Within PBE, In3GaO6 (R3) is found to have a formation energy per atom of -1.6 eV atom⁻¹. SbAs4P3 (R3m) was studied in SCAN (remark: doubtful: it includes the strain energy of another functional's geometry), where its formation energy per atom equals 0.1 eV atom⁻¹.